Computed values

[HSE06@PBE] Ge4N4OS (#8), (001)-plane biaxial strain: -3%: calculated energy band gap = 4.3 eV